interstitial O near the interface of amorphous Al2O3 on bixbyite In2O3(001) (2.7 Å into the amorphous Al2O3 from interface 2, bonded to 1 Al + 1 In + 1 O at charge +2, bonded to 2 Al + 2 In at charge -2) was studied in HISS (remark: one site in one model; a metastable level in HSE06; not converged with the cell's size; its depth differs with its charge; the same calculation in HSE06 missed its lab check), where its ε(+2/+1) relative to the valence band maximum of bixbyite In2O3 equals 1.96 eV.